Relaxed structures from a DFT study of these cases:
- C on O's site with added H near the interface of amorphous HfO2 on amorphous InGaZn4O7
- C on O's site near the interface of amorphous HfO2 on amorphous InGaZn4O7

They can include metastable forms and reference structures, such as a clean host or a free molecule. Learned potentials proposed many of the starting structures, and made any amorphous part.

A periodic cell (CGa11HHf40In11O156Zn44, charge +7), relaxed in r2SCAN:
264
Lattice="11 0 0 0 11 0 0 0 26.5684" pbc="T T T"
O 4.965 2.632 0.014
O 4.359 8.571 0.212
O 10.969 7.115 0.601
In 1.722 2.48 0.805
O 2.875 6.464 0.828
O 9.789 9.512 0.9
O 6.753 8.863 1.008
Zn 0.277 10.767 1.023
Zn 7.429 7.065 1.109
O 6.284 5.483 1.336
O 1.239 4.388 1.412
Zn 6.018 1.798 1.488
Zn 2.848 8.393 1.494
In 7.994 10.448 1.538
O 5.284 10.983 1.51
O 1.886 9.971 1.829
O 0.105 1.541 1.975
Zn 4.613 6.101 1.968
Zn 3.475 0.053 2.166
O 7.947 1.375 2.232
Zn 10.34 8.076 2.166
O 2.852 1.918 2.5
O 9.107 3.948 2.576
Zn 7.191 4.372 2.597
Zn 1.969 5.591 2.626
Zn 5.526 9.16 2.613
Ga 9.494 2.172 2.693
O 8.711 7.088 2.766
O 5.838 3.079 2.968
O 4.232 7.725 2.998
Zn 1.199 1.683 3.616
O 3.659 5.234 3.558
O 7.216 9.855 3.564
In 3.988 3.113 3.842
O 0.57 6.304 3.811
In 9.474 5.476 3.902
O 10.473 9.039 4.011
O 4.325 10.428 3.961
Zn 8.335 8.47 4.164
O 10.15 1.622 4.442
Zn 6.11 0.07 4.618
O 7.441 4.903 4.612
Ga 3.818 6.886 4.703
Ga 0.595 7.852 4.875
Zn 10.61 10.776 4.864
O 2.095 3.066 4.995
O 1.627 0.315 5.104
Zn 6.736 3.184 5.057
O 2.403 8.31 5.093
O 5.352 1.818 5.187
Ga 3.046 10.055 5.167
Zn 1.267 4.877 5.427
O 10.321 4.69 5.703
O 5.265 7.364 5.769
O 8.474 7.475 5.802
Zn 6.806 6.247 5.858
Zn 9.771 2.796 6.015
O 2.787 5.875 6.065
Ga 1.704 1.783 6.306
O 7.08 10.435 6.405
O 0.325 7.361 6.621
O 7.94 2.544 6.681
Zn 5.524 8.987 6.813
O 3.883 9.981 6.832
O 10.279 10.204 6.808
Zn 4.707 2.187 6.931
O 5.124 4.091 6.967
O 0.199 2.17 7.194
In 9.664 6.196 7.197
Zn 2.143 7.436 7.173
Zn 8.325 8.888 7.181
Ga 7.361 0.928 7.405
O 3.031 1.533 7.59
O 1.388 10.056 7.581
Zn 3.735 5.18 7.67
O 7.575 5.675 7.669
C 0.135 10.246 7.753
In 6.778 3.869 8.269
Ga 3.124 10.745 8.345
O 5.991 1.728 8.38
O 6.65 8.572 8.356
O 9.218 7.786 8.647
O 10.181 4.801 8.705
O 3.215 6.93 8.701
Zn 0.327 3.269 8.755
H 9.192 10.941 8.835
O 2.188 4.242 8.924
O 8.272 0.295 9.004
O 10.69 10.442 8.962
Zn 2.983 2.577 9.354
In 7.013 6.727 9.442
O 4.376 10.029 9.563
O 5.598 5.1 9.789
Zn 4.255 8.108 9.834
O 2.434 0.671 9.964
In 6.85 9.758 10.095
O 10.739 1.91 10.172
O 7.693 3.207 10.182
In 10.344 8.613 10.155
Zn 6.104 2.087 10.343
Ga 10.124 5.603 10.305
Zn 8.811 1.653 10.428
In 2.323 5.885 10.366
O 0.46 6.86 10.551
Ga 0.786 0.465 10.727
O 4.267 2.474 10.777
O 8.441 6.168 10.929
O 5.964 7.986 10.881
O 6.382 0.413 11.227
In 4.138 0.223 11.33
O 8.632 9.152 11.277
O 0.679 9.721 11.346
Zn 4.766 4.38 11.362
O 3.433 7.488 11.576
Zn 8.207 4.332 11.672
O 10.439 4.449 11.718
O 2.685 4.562 11.925
Zn 10.626 2.622 12.138
Zn 1.893 8.477 12.272
Zn 2.661 2.598 12.407
O 1.071 1.358 12.463
O 8.99 1.524 12.478
Zn 8.198 7.538 12.493
Zn 8.983 10.544 12.607
Ga 5.017 7.99 12.664
O 4.825 9.841 12.786
Zn 6.327 0.141 13.246
O 3.887 1.209 13.187
Zn 0.149 5.557 13.155
O 4.929 4.22 13.307
O 6.545 7.119 13.405
O 8.107 4.17 13.528
O 1.291 7.056 13.519
Zn 3.117 5.011 13.829
O 9.462 6.643 13.788
Zn 0.893 10.875 13.813
Zn 6.425 5.177 13.917
O 7.571 9.886 13.899
O 2.268 9.485 13.985
O 10.229 9.911 13.98
O 6.52 1.897 14.053
Ga 8.286 2.421 14.241
O 2.572 3.105 14.36
Zn 10.635 8.061 14.37
Zn 3.842 10.524 14.494
O 10.769 4.186 14.571
O 4.465 7.892 14.557
Hf 4.695 2.452 14.719
Hf 2.473 7.751 15.217
O 9.659 1.656 15.326
Hf 0.877 2.631 15.3
Hf 9.136 5.248 15.338
O 1.299 0.667 15.54
O 2.791 5.78 15.54
Hf 8.788 10.21 15.534
O 7.137 5.825 15.644
Hf 6.361 7.743 15.583
O 4.62 0.75 15.897
O 8.338 8.325 16.014
O 8.101 3.598 16.057
O 4.826 3.868 16.132
O 0.604 7.869 16.055
O 7.51 0.533 16.386
O 2.904 9.017 16.809
O 10.3 9.915 16.821
O 1.64 3.368 16.909
O 5.786 9.214 16.869
O 5.278 6.67 17.01
O 9.667 5.986 17.078
Hf 1.317 10.347 17.155
Hf 8.674 2.04 17.343
Hf 3.181 4.799 17.304
Hf 6.468 4.734 17.422
Hf 5.749 0.161 17.557
Hf 10.266 7.88 17.62
O 10.1 3.501 18.11
Hf 4.35 8.038 18.15
O 1.892 0.841 18.233
O 10.159 0.994 18.343
O 7.184 3.009 18.324
O 2.891 6.49 18.391
O 4.776 4.449 18.556
Hf 0.76 2.392 18.697
O 7.552 5.872 18.733
O 0.696 9.1 18.706
O 7.46 0.458 18.829
O 8.805 8.625 18.897
O 4.589 10.012 18.857
O 5.067 1.589 19.175
O 2.21 3.976 19.225
Hf 9.424 5.124 19.239
O 0.068 6.589 19.164
Hf 9.181 10.604 19.622
O 5.472 7.521 19.796
Hf 4.121 3.352 20.138
Hf 7.55 7.691 20.243
Hf 7.085 2.052 20.31
Hf 1.631 5.696 20.279
O 8.524 3.666 20.44
Hf 4.311 0.078 20.529
O 0.479 2.08 20.625
Hf 1.113 8.971 20.636
O 2.348 10.504 20.672
O 8.834 1.151 20.841
O 10.796 4.706 20.84
O 2.551 7.54 20.911
O 8.84 6.419 20.969
O 10.688 10.361 21.039
O 3.293 1.805 21.138
O 5.829 3.479 21.138
O 8.112 9.551 21.163
O 3.427 4.951 21.328
O 6.088 0.577 21.424
Hf 9.814 2.756 21.68
Hf 4.62 7.359 21.718
O 4.669 9.461 21.796
Hf 1.57 0.937 21.956
O 10.905 7.898 22.073
O 6.641 7.945 22.16
O 1.299 5.796 22.455
Hf 10.056 5.926 22.555
Hf 6.525 10.006 22.645
O 7.807 2.543 22.713
O 5.661 5.878 22.711
O 1.58 3.007 22.924
O 1.439 9.666 22.938
Hf 9.89 9.853 22.927
Hf 6.454 4.067 23.024
O 10.79 1.086 23.071
Hf 2.785 4.465 23.25
O 10.188 3.93 23.297
O 8.172 5.462 23.495
O 3.58 7.394 23.455
Hf 1.532 7.627 23.458
O 8.228 10.851 23.5
O 2.642 0.819 23.704
O 4.548 3.44 23.677
O 8.837 8.216 23.764
Hf 7.038 7.091 24.124
O 5.671 0.621 24.298
O 10.939 6.71 24.544
O 6.028 8.903 24.5
Hf 7.701 1.433 24.648
Hf 0.325 2.475 24.598
O 10.728 9.711 24.794
Hf 4.089 1.824 24.924
O 2.428 5.677 24.897
Hf 1.842 10.414 24.918
O 7.068 3.501 25.012
Zn 8.972 4.149 24.981
O 9.44 2.05 25.245
O 5.556 6.122 25.337
O 2.097 8.424 25.295
O 2.312 2.968 25.429
Hf 3.852 7.141 25.521
Hf 9.847 8.093 25.664
O 10.806 4.142 25.769
O 3.608 0.006 25.897
O 8.192 6.99 25.907
O 0.889 0.87 26.023
Hf 5.526 10.139 26.102
O 7.288 0.261 26.273
Zn 5.829 4.373 26.273
Hf 0.978 5.603 26.351

A periodic cell (CGa11HHf40In11O156Zn44, charge +7), relaxed in r2SCAN:
264
Lattice="11 0 0 0 11 0 0 0 26.5684" pbc="T T T"
O 4.985 2.639 0.005
O 4.354 8.583 0.206
O 10.968 7.123 0.615
In 1.694 2.492 0.816
O 2.875 6.46 0.814
O 9.779 9.508 0.914
O 6.75 8.86 0.977
Zn 0.257 10.773 1.022
Zn 7.429 7.065 1.111
O 6.28 5.487 1.34
O 1.221 4.402 1.419
Zn 6.016 1.801 1.49
Zn 2.836 8.389 1.487
In 7.98 10.444 1.543
O 5.287 10.984 1.499
O 1.876 9.973 1.797
O 0.089 1.539 1.987
Zn 4.599 6.086 1.964
Zn 3.467 0.054 2.138
O 7.934 1.369 2.245
Zn 10.332 8.083 2.192
O 2.835 1.913 2.494
O 9.1 3.938 2.583
Zn 7.183 4.37 2.603
Zn 1.943 5.598 2.64
Zn 5.509 9.143 2.584
Ga 9.48 2.161 2.719
O 8.701 7.094 2.775
O 5.821 3.086 2.955
O 4.204 7.718 2.982
O 3.636 5.226 3.55
O 7.192 9.834 3.534
Zn 1.189 1.655 3.622
In 3.974 3.104 3.834
O 0.548 6.322 3.821
In 9.458 5.473 3.902
O 4.292 10.419 3.928
O 10.455 9.051 4.055
Zn 8.308 8.472 4.191
O 10.138 1.604 4.465
Zn 6.072 0.053 4.588
O 7.437 4.888 4.616
Ga 3.791 6.874 4.687
Ga 0.581 7.858 4.904
O 2.087 3.053 4.999
Zn 10.595 10.768 4.952
O 1.616 0.312 5.114
Zn 6.733 3.164 5.062
O 2.394 8.31 5.111
O 5.321 1.817 5.162
Ga 3.04 10.057 5.166
Zn 1.243 4.85 5.422
O 10.303 4.682 5.704
O 5.242 7.315 5.743
O 8.443 7.498 5.833
Zn 6.797 6.223 5.88
Zn 9.738 2.783 6.028
O 2.746 5.869 6.052
Ga 1.697 1.773 6.318
O 7.002 10.383 6.328
O 7.913 2.475 6.679
O 0.309 7.389 6.658
Zn 5.51 8.941 6.758
O 3.924 10.02 6.803
Zn 4.683 2.212 6.901
O 5.13 4.111 6.942
O 10.329 10.241 6.943
O 0.198 2.204 7.203
In 9.642 6.198 7.187
Zn 2.137 7.427 7.183
Zn 8.272 8.942 7.229
Ga 7.271 0.844 7.39
O 3.024 1.552 7.611
Zn 3.735 5.19 7.627
O 1.469 10.104 7.581
O 7.585 5.624 7.663
C 0.224 10.261 7.838
In 6.763 3.833 8.27
O 6.549 8.488 8.344
Ga 3.196 10.76 8.342
O 5.933 1.737 8.36
O 9.118 7.755 8.637
Zn 0.469 3.374 8.693
O 10.263 4.851 8.701
O 3.252 6.931 8.687
O 8.143 0.09 8.859
O 2.285 4.242 8.928
O 10.886 10.383 9.104
Zn 3.117 2.584 9.376
In 7.057 6.702 9.449
Zn 9.04 1.554 9.632
O 4.434 10.049 9.565
Zn 4.353 8.113 9.773
O 5.718 5.035 9.862
O 2.482 0.639 10.003
In 6.878 9.78 10.03
O 10.811 1.958 10.103
O 7.875 3.083 10.052
In 10.263 8.582 10.091
Zn 6.291 1.983 10.341
Ga 10.169 5.584 10.335
In 2.356 5.907 10.366
O 0.476 6.905 10.522
Ga 0.808 0.485 10.67
O 4.418 2.423 10.756
O 8.475 6.11 10.944
O 6.017 8.006 10.901
In 4.193 0.257 11.345
O 6.408 0.357 11.311
O 8.652 9.153 11.291
Zn 4.801 4.301 11.387
O 3.482 7.502 11.532
O 0.599 9.694 11.489
Zn 8.227 4.198 11.604
O 10.555 4.424 11.713
O 2.739 4.536 11.883
Zn 10.482 2.556 12.048
H 0.018 9.747 12.312
O 1.009 1.318 12.421
Zn 2.562 2.599 12.439
Zn 2.022 8.429 12.35
Zn 8.204 7.526 12.475
Zn 8.799 10.68 12.512
O 8.942 1.592 12.64
Ga 5.054 8.019 12.653
O 4.77 9.857 12.835
O 3.825 1.24 13.205
Zn 0.134 5.55 13.178
Zn 6.267 0.174 13.331
O 4.915 4.221 13.349
O 6.554 7.139 13.422
O 8.105 4.204 13.482
O 1.346 7.011 13.516
Zn 3.101 5.039 13.805
O 9.474 6.667 13.781
O 10.261 9.9 13.767
Zn 6.438 5.187 13.875
O 7.562 9.907 13.867
Zn 0.891 10.978 13.934
O 2.197 9.487 14.036
O 6.493 1.93 14.118
Ga 8.287 2.459 14.271
O 2.5 3.15 14.358
Zn 10.655 8.075 14.375
Zn 3.79 10.534 14.52
O 10.737 4.25 14.634
O 4.436 7.883 14.551
Hf 4.663 2.478 14.728
Hf 0.827 2.701 15.349
Hf 9.106 5.294 15.349
Hf 2.444 7.731 15.275
O 9.709 1.672 15.388
O 2.829 5.775 15.548
Hf 8.803 10.204 15.454
O 1.348 0.743 15.608
Hf 6.319 7.734 15.582
O 7.096 5.813 15.653
O 4.617 0.746 15.902
O 8.128 3.58 16.026
O 0.554 7.604 16.03
O 8.313 8.339 15.968
O 4.807 3.855 16.175
O 7.545 0.485 16.36
O 10.413 9.818 16.604
O 1.62 3.432 16.943
O 2.803 9.039 16.855
O 5.749 9.215 16.858
O 5.243 6.679 17.021
O 9.579 5.966 17.142
Hf 1.298 10.453 17.239
Hf 8.716 2.011 17.338
Hf 3.189 4.818 17.314
Hf 6.455 4.733 17.44
Hf 5.766 0.165 17.539
Hf 10.265 7.87 17.598
O 10.078 3.455 18.162
Hf 4.334 8.058 18.162
O 1.981 0.924 18.297
O 10.263 0.895 18.254
O 7.212 3.025 18.305
O 2.877 6.51 18.399
O 4.779 4.472 18.585
Hf 0.785 2.428 18.731
O 0.569 9.188 18.736
O 7.51 0.491 18.788
O 7.507 5.886 18.773
O 8.771 8.648 18.838
O 4.595 10.037 18.847
O 5.092 1.604 19.176
O 0.075 6.616 19.156
O 2.215 3.99 19.254
Hf 9.398 5.139 19.251
Hf 9.209 10.593 19.627
O 5.454 7.545 19.793
Hf 4.124 3.362 20.152
Hf 7.542 7.703 20.214
Hf 7.09 2.066 20.285
Hf 1.633 5.719 20.279
Hf 4.315 0.092 20.524
O 8.501 3.704 20.468
O 0.475 2.088 20.643
Hf 1.099 8.982 20.649
O 2.347 10.502 20.674
O 8.857 1.187 20.783
O 10.791 4.721 20.833
O 2.55 7.564 20.9
O 8.857 6.457 20.951
O 3.297 1.808 21.144
O 5.833 3.48 21.143
O 8.11 9.565 21.13
O 10.69 10.386 21.073
O 3.438 4.979 21.331
O 6.107 0.581 21.4
Hf 9.805 2.776 21.686
Hf 4.623 7.37 21.722
O 4.673 9.477 21.793
Hf 1.569 0.94 21.966
O 10.904 7.915 22.086
O 6.649 7.952 22.143
O 1.299 5.814 22.449
Hf 10.056 5.941 22.55
Hf 6.536 10.012 22.629
O 7.821 2.544 22.713
O 5.666 5.891 22.717
O 1.591 3.021 22.929
Hf 6.465 4.077 23.018
O 1.432 9.679 22.951
Hf 9.908 9.868 22.961
O 10.792 1.101 23.082
Hf 2.793 4.482 23.248
O 10.197 3.949 23.299
O 8.178 5.478 23.476
O 3.578 7.407 23.453
Hf 1.531 7.636 23.472
O 8.234 10.867 23.485
O 2.635 0.83 23.715
O 4.553 3.455 23.678
O 8.834 8.239 23.779
Hf 7.041 7.101 24.122
O 5.675 0.635 24.293
O 6.03 8.912 24.484
Hf 7.705 1.443 24.648
Hf 0.333 2.489 24.601
O 10.935 6.721 24.551
O 10.732 9.72 24.822
Hf 4.092 1.84 24.927
O 2.421 5.693 24.887
Hf 1.848 10.427 24.938
O 7.078 3.518 25.004
Zn 8.98 4.163 24.983
O 9.444 2.064 25.243
O 5.56 6.135 25.338
O 2.098 8.431 25.301
O 2.316 2.978 25.445
Hf 3.855 7.148 25.523
Hf 9.841 8.096 25.683
O 10.811 4.152 25.773
O 3.614 0.02 25.899
O 8.197 6.973 25.905
O 0.884 0.884 26.03
Hf 5.533 10.145 26.092
O 7.299 0.259 26.266
Zn 5.841 4.383 26.272
Hf 0.98 5.617 26.355

A periodic cell (CGa11HHf40In11O156Zn44, charge +7), relaxed in r2SCAN:
264
Lattice="11 0 0 0 11 0 0 0 26.5684" pbc="T T T"
O 4.264 8.549 0.207
In 1.978 2.52 0.646
O 10.844 7.119 0.609
O 2.758 6.481 0.814
O 9.666 9.576 0.819
O 6.714 8.913 0.892
Zn 0.142 10.887 0.963
Zn 7.34 7.022 1.08
Zn 5.516 1.663 1.166
O 1.256 4.35 1.317
O 6.181 5.457 1.343
Zn 2.666 8.396 1.41
In 7.876 10.487 1.541
O 4.958 10.841 1.675
O 1.677 9.934 1.778
O 0.2 1.669 1.859
Zn 4.495 6.096 1.904
Zn 10.205 8.157 2.14
Zn 5.436 9.022 2.44
Zn 3.165 10.97 2.399
O 2.838 1.959 2.485
O 5.744 2.914 2.549
O 9.027 3.916 2.57
Zn 7.075 4.242 2.601
Zn 1.854 5.591 2.581
Ga 9.669 2.25 2.706
O 8.565 7.103 2.71
O 8.618 0.771 2.92
O 4.134 7.733 2.933
O 3.581 5.21 3.513
Zn 1.215 1.933 3.563
O 6.863 9.762 3.622
In 4.072 3.123 3.762
O 0.481 6.274 3.808
In 9.351 5.515 3.922
O 10.369 9.043 3.931
Zn 7.966 8.316 4.157
Zn 9.723 10.861 4.294
Zn 5.728 0.143 4.437
O 3.684 10.963 4.356
O 10.485 1.742 4.486
O 7.367 4.894 4.523
Ga 3.806 6.871 4.643
Ga 0.502 7.885 4.816
O 2.333 8.256 4.852
O 5.369 2.055 5.045
O 2.17 2.963 5.063
Zn 6.734 3.348 5.408
Zn 1.292 4.881 5.385
Ga 2.89 9.862 5.484
O 5.336 7.384 5.579
O 10.35 4.673 5.676
O 8.536 7.279 5.682
O 2.802 5.887 6.043
Zn 6.718 6.079 6.012
Zn 9.863 2.791 6.068
O 8.885 10.458 6.144
O 1.202 10.658 6.392
Ga 1.781 1.823 6.461
O 6.099 10.858 6.457
O 0.403 7.495 6.62
O 8.014 2.417 6.693
H 9.687 10.55 6.744
Zn 5.013 1.544 6.841
O 5.501 4.471 6.757
Zn 5.552 8.912 6.763
Ga 7.654 0.622 7.066
Zn 8.472 8.637 7.111
O 3.665 9.354 7.067
In 9.849 6.124 7.21
Zn 2.267 7.473 7.218
O 0.3 2.31 7.304
O 3.195 1.224 7.455
Zn 3.87 5.128 7.537
C 0.784 10.244 7.583
O 7.817 5.609 7.749
O 10.589 10.34 7.938
O 6.825 8.549 8.196
In 6.78 3.9 8.366
O 1.595 9.739 8.45
Ga 3.333 10.616 8.49
O 5.599 2.151 8.581
O 9.371 7.727 8.642
O 3.412 6.856 8.683
O 8.1 0.279 8.813
Zn 0.744 3.38 8.846
O 10.655 4.957 8.759
O 2.616 4.12 8.888
Zn 3.727 2.583 9.275
In 7.255 6.766 9.462
Zn 9.17 1.631 9.583
O 4.658 10.019 9.61
Zn 4.463 8.063 9.799
O 5.859 5.143 9.922
In 10.555 8.827 9.903
O 2.762 0.768 10.032
In 7.022 9.832 9.972
O 10.975 1.878 10.078
O 8.01 3.136 10.055
Ga 10.364 5.768 10.348
In 2.508 5.888 10.33
Zn 6.443 2.05 10.463
O 0.697 7.055 10.533
Ga 1.12 0.618 10.824
O 6.177 8.044 10.825
O 4.57 2.51 11.046
O 8.649 6.181 10.955
O 8.842 9.213 11.149
O 0.795 9.863 11.213
O 6.55 0.368 11.309
In 4.379 0.263 11.411
Zn 4.964 4.419 11.451
O 3.585 7.553 11.54
Zn 8.419 4.293 11.573
O 10.684 4.476 11.658
O 2.873 4.635 11.915
Zn 10.584 2.604 12.013
Zn 1.921 8.439 12.152
Zn 2.839 2.666 12.384
Zn 8.324 7.644 12.446
O 1.174 1.491 12.507
Zn 9.094 10.609 12.498
O 9.09 1.562 12.582
Ga 5.124 8.022 12.651
O 4.954 9.855 12.881
Zn 0.221 5.535 13.197
Zn 6.473 0.122 13.32
O 3.922 1.198 13.271
O 8.208 4.187 13.448
O 5.042 4.261 13.407
O 6.667 7.177 13.373
O 1.348 7.065 13.474
Zn 6.581 5.242 13.832
O 9.527 6.656 13.796
O 7.723 9.821 13.842
Zn 0.981 10.884 13.765
Zn 3.243 5.057 13.853
O 2.333 9.473 13.894
O 10.318 9.942 13.928
O 6.598 1.891 14.091
Ga 8.382 2.43 14.169
Zn 10.696 8.091 14.324
O 2.662 3.162 14.351
O 4.524 7.798 14.528
Zn 3.858 10.557 14.501
O 10.803 4.186 14.596
Hf 4.772 2.469 14.732
Hf 0.956 2.622 15.219
Hf 2.512 7.753 15.152
Hf 9.178 5.262 15.335
O 9.682 1.648 15.373
O 1.378 0.657 15.502
Hf 8.86 10.254 15.489
O 2.787 5.792 15.556
O 7.172 5.844 15.638
Hf 6.409 7.745 15.575
O 4.65 0.771 15.926
O 8.113 3.628 16.023
O 0.64 7.89 16.031
O 8.398 8.366 16.054
O 4.816 3.873 16.181
O 7.532 0.486 16.412
O 2.954 9.011 16.746
O 10.351 9.945 16.792
O 1.626 3.341 16.878
O 5.797 9.196 16.867
O 5.303 6.665 17.008
O 9.684 6.006 17.084
Hf 1.358 10.317 17.103
Hf 8.655 2.066 17.281
Hf 3.154 4.795 17.308
Hf 6.428 4.742 17.402
Hf 5.739 0.128 17.552
Hf 10.243 7.919 17.571
O 10.054 3.524 18.118
Hf 4.336 8.02 18.122
O 1.827 0.818 18.222
O 7.132 2.987 18.28
O 10.062 1.008 18.353
O 2.881 6.496 18.403
Hf 0.707 2.386 18.645
O 4.739 4.461 18.591
O 0.726 9.063 18.648
O 7.527 5.893 18.727
O 4.537 10.002 18.84
O 7.366 0.409 18.881
O 8.813 8.65 18.942
O 5.008 1.593 19.191
O 2.139 3.971 19.205
Hf 9.382 5.141 19.23
O 0.018 6.613 19.209
Hf 9.114 10.646 19.628
O 5.434 7.536 19.807
Hf 4.038 3.343 20.143
Hf 7.51 7.703 20.246
Hf 7.002 2.057 20.26
Hf 1.557 5.664 20.302
O 8.438 3.659 20.441
Hf 4.23 0.07 20.507
O 0.367 2.046 20.56
Hf 1.022 8.916 20.587
O 2.282 10.435 20.652
O 10.712 4.688 20.849
O 8.731 1.159 20.89
O 8.746 6.404 20.997
O 2.458 7.503 20.975
O 10.659 10.373 21.02
O 3.171 1.772 21.096
O 5.759 3.463 21.145
O 8.105 9.562 21.237
O 6.009 0.583 21.429
O 3.294 4.874 21.367
Hf 9.763 2.773 21.651
Hf 4.545 7.388 21.715
O 4.598 9.472 21.805
Hf 1.423 0.883 21.879
O 10.813 7.882 22.059
O 6.57 7.968 22.164
O 1.182 5.758 22.477
Hf 9.948 5.93 22.583
Hf 6.459 10.024 22.642
O 5.579 5.899 22.702
O 7.718 2.554 22.823
O 1.346 2.941 22.799
O 1.332 9.642 22.927
Hf 9.786 9.855 22.894
Hf 6.327 4.076 23.022
O 10.655 1.038 23.068
O 10.04 3.925 23.307
Hf 2.572 4.36 23.28
Hf 1.457 7.604 23.429
O 8.048 5.441 23.539
O 3.516 7.448 23.465
O 2.548 0.775 23.616
O 4.419 3.415 23.598
O 8.126 10.817 23.624
O 8.751 8.188 23.751
Hf 6.938 7.096 24.117
O 5.607 0.611 24.3
O 10.84 6.723 24.533
O 5.946 8.931 24.524
Hf 7.591 1.488 24.636
Hf 0.148 2.476 24.577
Hf 3.96 1.747 24.719
O 10.62 9.727 24.781
O 2.304 5.702 24.875
Hf 1.709 10.39 24.87
Zn 8.801 4.187 25.016
O 6.851 3.483 25.078
O 2.128 3.054 25.166
O 9.304 2.024 25.343
O 5.443 6.114 25.333
O 1.982 8.421 25.291
Hf 3.74 7.122 25.495
Hf 9.749 8.108 25.653
O 10.63 4.178 25.757
O 3.519 10.975 25.821
O 8.095 6.988 25.893
O 0.869 0.925 25.96
Hf 5.38 10.111 26.103
Zn 5.608 4.351 26.313
Hf 0.837 5.605 26.324
O 4.385 2.707 26.507
O 6.914 0.61 26.562
